Calculated properties

- CH adsorbate on the Ni/Si-terminated NiSi(111) facet: rev-vdW-DF2 (remark: this method missed its lab check) formation energy (against CH4(g) and H2(g)) 0.94 eV
- amorphous Al2O3 with 7.2 OH per nm², reaction O-H* + WF6 → O-WF5* + HF, 1.11 nm² cell: r2SCAN+rVV10 (remark: one patch of a glass that a learned potential made; other bonds change too; the slab has a lower form) length of the new W-O bond in the product 1.81 Å
- gas-phase dissociative ionization e⁻ + SnMe2(OH) → SnMe(OH) + CH3⁺ + 2 e⁻: B2GP-PLYP-D3(BJ)//ωB97X-D3(BJ) (remark: not checked against measurements) thermochemical threshold energy at 0 K 10.94 eV
- monoclinic (P21/c) HfO2 with Se on 6.25% of the anion sites, variable-cell relaxation to zero stress, Hf32O60Se4 supercell: HSE06 on r2SCAN+rVV10 geometries (remark: not checked against measurements) theoretical band gap (counting any defect levels) 4.2 eV
- cubic Cu (Fm-3m), H_i-N_i defect pair, supercell: 108 sites, separation: 5.07 Å, shared host neighbors: none, Cu neighbors: 6 for H, 6 for N: r²SCAN change in the relaxation volume on pairing -0.1 Å³, largest displacement of a host atom 0.13 Å, Bader charge of H -0.28 e, shortest H-Cu distance 1.82 Å, Bader charge of N -1.20 e, shortest N-Cu distance 1.91 Å
- pseudomorphic Ir/Cu(110): RPBE (remark: the same calculation in r2SCAN+rVV10 missed its lab check on wetting) energy per atom to add monolayer 1 from the unstrained bulk metal (negative if it wets) 1.06 eV, energy per atom to add monolayer 2 from the unstrained bulk metal -0.15 eV, energy per atom to add monolayer 3 from the unstrained bulk metal 0.43 eV, change in surface energy from the first monolayer, against the bulk metal 1.78 J/m², binding energy per atom of the first monolayer against free atoms (positive if bound) 5.47 eV, energy per atom to bury the first monolayer under the substrate's top layer -0.64 eV
- gaseous Co(SiH3)(CO)2, name: dicarbonyl(silyl)cobalt: ωB97M-V//ωB97X-D3(BJ) (remark: a ground state's spin is unsure; spin-contaminated) change in the cation's energy on relaxing from the neutral's geometry (the cation is rearranged) -1.20 eV, change in the anion's energy on relaxing from the neutral's geometry -0.59 eV
- amorphous SiO2 surface bearing 4.1 OH groups per nm², reaction O-H* + MoCp2H2 → O-MoH(C5H5)2* + H2 (MoCp2H2 = bis(cyclopentadienyl)dihydridomolybdenum), 1.45 nm² surface unit cell, gas-phase pressure of 10 Pa: transition-state theory on HSE06-D3(BJ)//r2SCAN+rVV10 (remark: not checked against measurements; one patch of a glass that a learned potential made; the reference surface relaxed to a lower form; the slab has a lower form; the surface rearranged as it relaxed) log10 of the rate constant of desorption of the gaseous product in s⁻¹ (250 °C) 12.4
- the gas-phase reaction GaCl2(dmae) → GaCl2 + dmae, dmae: 2-dimethylaminoethoxo: ωB97M-V//PBE0-D3(BJ) (remark: not checked against measurements; unsure, as CCSD(T) disagrees) bond dissociation enthalpy at 298 K 464.3 kJ/mol, Gibbs energy of reaction at 298 K and 1 bar 401 kJ/mol, Gibbs energy of reaction at 500 K and 1 bar 358 kJ/mol, Gibbs energy of reaction at 700 K and 1 bar 315 kJ/mol
- amorphous InGaZnO4 (cooled at 270 K/ps), Zn atom (bonded to 4 O at 1.91 to 2.05 Å), defect-free, quenched sample 3: LAK on r2SCAN geometries (remark: such values missed their lab check; a learned potential made the glass; the sign means little, as η is near 1) quadrupole coupling C_Q of ⁶⁷Zn 10.2 MHz
- gaseous IrCl(PF3)2⁺, doublet, cation of: chlorobis(trifluorophosphine)iridium: ωB97X-D3(BJ) zero-point energy 0.662 eV
- the gas-phase dissociative ionization e⁻ + BF2Br → BF2 + Br⁺ + 2 e⁻: B2GP-PLYP-D3(BJ)//ωB97X-D3(BJ) (remark: not checked against measurements) thermochemical threshold energy at 0 K 15.99 eV
- Cl substituting for Al at the coincidence interface of Al3Sc(111) with Si-terminated 3C-SiC(111), one solute atom per 1.16 nm², with SiC strained 4.1% and 4.1% to fit a 4:13 surface-cell match at 13.9° rotation: r²SCAN (remark: not checked against measurements; an idealized interface, with no sites tried inside the SiC) segregation energy from a substitutional site in bulk Al3Sc (negative if bound) (most stable site) -1.74 eV
- H-transfer step from adsorbed SiH3OH to the W(110) surface, SiH3OH* → SiH2OH* + H*: optB88-vdW//rev-vdW-DF2 (remark: the same calculation in rev-vdW-DF2 missed its lab check; it probably has a faster way to split) activation barrier from the adsorbed reactant 0.03 eV, energy of the transition state relative to the gas-phase reactant -2.57 eV
- m-ZrO2, titanium-for-zirconium substitution (Ti_Zr): HSE (remark: this charge state isn't settled) distance from the Ti atom to its nearest neighbour, O (charge -2) 2.14 Å, displacement of the Ti atom from the lattice site (charge -2) 0.06 Å
- hexagonal SiC (P63mc), single-layer Shockley stacking fault, (3,1) in Zhdanov's notation, in the (0001) plane, 4H, Zhdanov sequence along the outward normal of the Si face: LDA on r2SCAN geometries fault energy 17.8 mJ/m²